Simulation summary

HSE12s gives the (10-10) facet of hexagonal YNi2In (P6_3/mmc) (7.5-Å-thick slab) a calculated bandgap of 0.00 eV.